DFT results

| formula | case | theory | remark | absorption energy (Cl taken from gaseous HCl minus ½ H2, negative if exothermic) [eV] |
|---|---|---|---|---|
| interstitial Cl atom beneath the W(110) surface | 1.8 Cl atoms/nm², lowest-energy site 2.15–4.3 Å below the surface | RPBE on rescaled rev-vdW-DF2 geometries | the same calculation in rev-vdW-DF2 missed its lab check on pure metals; metastable, as a structure with a displaced host atom lies over 1 eV lower | 8.79 |